HSE06 gives a (100) slab of tetragonal Fr2NbSeBr5 (I4mm) (slab thickness = 15.1 Å) a mean distance to the nearest neighbour of 2.813 Å, a distance between the film's outermost nuclei of 15.25 Å and a shortest distance between two atoms of 2.302 Å.